First-principles data

Task: estimate the r2SCAN+SOC result for CuAu5 (10-10) (P-62m) (4.2 Å thick layer).
Answer: surface energy per unit area 1.21 J m-2